Calculated properties

a-SiO2 with free OH groups (restructured, HF uptake of 5.5 molecules nm⁻²), removal of one surface atom as H2O(g), 1.45 nm² surface cell by r2SCAN+rVV10 (remark: not checked against measurements; a rebuilt layer, which a real surface needn't reach; an upper bound; one patch of a glass that a learned potential made) -> removal energy (at the easiest site found, with any ligands taken from the surface) 0.54 eV
clean monoclinic HfO2(-111) slab, surface Hf atom (bonded to 6 O, and to O of the adsorbate; 1.3 Å below the adsorbate-free surface's top heavy atom) beside intact adsorbed EtCOOH, coverage = 0.76/nm2 by r2SCAN on r2SCAN+rVV10 geometries (remark: at best metastable, as a reacted form is lower; a bond of the surface opens) -> Bader charge of Hf (ground state) 2.64 e, Bader charge of Hf (with the core hole, counting its charge) 2.79 e